DFT results

r2SCAN+rVV10 with HSE06 band edges predicts that a tetragonal Cs2HgO2(001)/tetragonal MgF2(100) heterostructure has a valence band offset Ev(Cs2HgO2) − Ev(MgF2) of 8.00 eV and a conduction band offset Ec(Cs2HgO2) − Ec(MgF2) of 1.78 eV.
r2SCAN+rVV10 with HSE06 band edges predicts that a film of tetragonal Mo2N(001) on tetragonal SrTiN2(001) (remark: this method failed a lab check: a barrier's change between two metals on one substrate) has an n-type SBH of 0.12 eV and a p-type SBH of 1.80 eV.